At the SOGGA11 level, Pb8Bi4I3Br (#166) (remark: doubtful: it includes the strain energy of another functional's geometry) shows a Pb2BiI–Pb2BiBr mixing energy (R-3m endmembers as reference) of -0.698 meV/atom.